DFT results

| Crystal | Symmetry | Method | Result |
|---|---|---|---|
| Sn3SSe2 | Fmmm | GGA-PBEsol | lattice parameter a 5.889 Å; cell parameter along the b axis 5.891 Å; cell parameter along the c axis 17.67 Å; density ρ 5.918 g/cm³; avg. NN distance rNN 2.911 Å |
| WMoN | Imma | GGA-PBEsol | lattice parameter a 4.176 Å; cell parameter along the b axis 4.212 Å; cell parameter along the c axis 8.145 Å; density ρ 13.62 g/cm³; avg. NN distance rNN 2.102 Å; shortest W nearest-neighbour distance 2.098 Å |